Formula  Space group  Functional  Result
LaNiZn  Pnma, No. 62  r2SCAN meta-GGA  net magnetic moment 0.0 μB per atom
BaAg2S2  P-3m1, No. 164  r2SCAN+rVV10  formation energy -1.1 eV per atom